According to r²SCAN, La2NiCu3Ge4 [P-4m2] has a width of hyperbolic range of 0.00 eV and a mean interband ε2 from 800 to 2500 nm of 28.

According to r²SCAN, Ca2Cu2Zn3 [C2/m] has a width of hyperbolic range of 0.00 eV and a mean interband ε2 from 800 to 2500 nm of 37.

According to r²SCAN, Ti<sub>2</sub>CuN [Cmcm, no. 63] has a width of hyperbolic range of 0.00 eV and a mean interband ε2 from 800 to 2500 nm of 39.

According to r²SCAN, ScNiB<sub>2</sub> [Pnma, no. 62] has a width of hyperbolic range of 0.00 eV and a mean interband ε2 from 800 to 2500 nm of 43.